hexagonal FeSe (space group P6_3/mmc), -1.5% biaxial strain in the (0001) plane by revTPSS → N(E) within ~0.2 eV of EF 1.032 states/eV per atom, ⟨vF⟩ 3.126 10⁵ m/s, degree of spin polarisation around EF -42.80 %, highest spin moment of any atom 2.320 Bohr magnetons
murashkoite (FeP), +4.5% biaxial strain in the (001) plane by r2SCAN meta-GGA (remark: doubtful) → N(E) within ~0.2 eV of EF 0.112 states/eV per atom
Ni3Pd (space group Fm-3m) by DFT (PBEsol) → N(E) within ~0.2 eV of EF 1.582 states/eV per atom, ⟨vF⟩ 2.260 10⁵ m/s, degree of spin polarisation around EF -58.18 %, highest spin moment of any atom 0.619 Bohr magnetons
ZrVSiGe (space group Pmm2), at 7.5 GPa by DFT (PBEsol) → N(E) within ~0.2 eV of EF 0.528 states/eV per atom
KBi2 (space group Fd-3m), +3.6% biaxial strain in the (001) plane, other dimensions held by rSCAN (remark: doubtful) → N(E) within ~0.2 eV of EF 0.613 states/eV per atom
NbTa (space group P4/mmm) by DFT-LDA → N(E) within ~0.2 eV of EF 1.119 states/eV per atom, ⟨vF⟩ 5.847 10⁵ m/s
BaNi2PAs (space group I4mm) by DFT (PBE) (remark: doubtful: the k-mesh, or the interpolation on it, may be too coarse) → N(E) within ~0.2 eV of EF 0.748 states/eV per atom
TiW2NbSi4 (space group Pmm2), +2.4% uniaxial strain along [100] by revTPSS → N(E) within ~0.2 eV of EF 0.505 states/eV per atom
Nb2Se5 (space group I4/mmm) by vdW-DF-cx → N(E) within ~0.2 eV of EF 0.525 states/eV per atom
RuCoNiSi6 (space group P3m1), +3% biaxial strain in the (0001) plane by AM05 → N(E) within ~0.2 eV of EF 0.385 states/eV per atom
MgY4ScRu2 (space group R-3m) by DFT-LDA → N(E) within ~0.2 eV of EF 1.095 states/eV per atom
CdSnP2 (space group R3m) by r2SCAN+rVV10 → N(E) within ~0.2 eV of EF 0.092 states/eV per atom
InBAsSb (space group Pmm2), -1% biaxial strain in the (001) plane by DFT (PBEsol) → N(E) within ~0.2 eV of EF 0.447 states/eV per atom, ⟨vF⟩ 6.472 10⁵ m/s, strain energy Es 1.551 meV atom⁻¹, mean in-plane stress σ∥ (positive = tensile) -0.989 GPa
SnTiWTe6 (space group Cm) by revPBE → N(E) within ~0.2 eV of EF 0.495 states/eV per atom
TiSnSe4 (space group P-3m1), +1.5% biaxial strain in the (0001) plane by PBE+D3(BJ) → N(E) within ~0.2 eV of EF 0.212 states/eV per atom, strain energy Es 3.443 meV atom⁻¹, mean in-plane stress σ∥ (positive = tensile) 1.765 GPa
PtNiCu2Al4 (space group Pmmm), -3% biaxial strain in the (001) plane, other dimensions held by r2SCAN+rVV10 → N(E) within ~0.2 eV of EF 0.225 states/eV per atom
SbNiO3 (space group P4mm) by r2SCAN meta-GGA → N(E) within ~0.2 eV of EF 0.359 states/eV per atom
K2TiWO6 (space group P4/mmm) by DFT-LDA → N(E) within ~0.2 eV of EF 0.082 states/eV per atom
LaO2 (space group Fm-3m), at 4 GPa by WC → N(E) within ~0.2 eV of EF 1.697 states/eV per atom, ⟨vF⟩ 1.832 10⁵ m/s
PtAg3 (space group Pm-3m), +2.25% biaxial strain in the (001) plane by r2SCAN meta-GGA → N(E) within ~0.2 eV of EF 0.278 states/eV per atom, ⟨vF⟩ 10.04 10⁵ m/s, strain energy Es 5.481 meV atom⁻¹, mean in-plane stress σ∥ (positive = tensile) 1.912 GPa
CoAl2 (space group P-3m1) by DFT (PBE) → N(E) within ~0.2 eV of EF 0.583 states/eV per atom, ⟨vF⟩ 4.767 10⁵ m/s, degree of spin polarisation around EF -6.92 %, highest spin moment of any atom 0.532 Bohr magnetons
TaTi4C5 (space group R-3m) by DFT (PBEsol) → N(E) within ~0.2 eV of EF 0.226 states/eV per atom
YbSi (space group Cmcm), +0.8% uniaxial strain along [100] by WC (remark: doubtful: the average over energy may be far from the value at the Fermi level itself, and can even change the other way) → N(E) within ~0.2 eV of EF 2.892 states/eV per atom
Mg3Cu2P2S (space group P4/mmm) by optB86b-vdW → N(E) within ~0.2 eV of EF 0.429 states/eV per atom